1. MgIrAsO6 (P-31c), 193Ir Mössbauer spectroscopy: r²SCAN δ_IS (Ir, rel. to Ir metal) -0.11 mm/s